Calculated properties

- Pca2₁ Hf0.5Zr0.5O2 with 6.25% Lu on cation sites, compensated by vacancies on 1.56% of O sites, (111) film with εxx = εyy = +2% in the film plane, one Hf15Zr15Lu2O63 SQS supercell, all polar units switched together via the tetragonal phase: r2SCAN+rVV10 (remark: this method missed its lab check; real films switch at far lower fields) Ec,int from the path's maximum slope, forward direction 7.7 MV/cm, Ec (intrinsic, max. path slope, backward) 7.5 MV/cm
- Sr/Ta co-substituted Pca2₁ HfO2 (Sr on 6.25% of cation sites, Ta on 12.5% of cation sites), σ = 0, Hf26Ta4Sr2O64 SQS (one configuration), homogeneous P reversal through P4_2/nmc: DFT (PBEsol) (remark: the same calculation in r2SCAN+rVV10 missed its lab check; real films switch at far lower fields) Ec,int from the path's maximum slope, forward direction 12.3 MV/cm, Ec (intrinsic, max. path slope, backward) 15.6 MV/cm